Computed values

r2SCAN run on O-doped Si (Fd-3m, 3.12 at.% substitutional O, 1.5×10²¹ cm⁻³), periodic array of neutral dopants, at the undoped r2SCAN lattice, a competing form, site symmetry 3m (remark: not checked against measurements) finished: energy difference from the preferred form (site symmetry mm2) = 0.57 eV, average bond length around O = 2.212 Å, minimum nearest-neighbour distance of O = 1.931 Å, longest bond length around O = 3.053 Å, O displacement from the substitutional site = 0.71 Å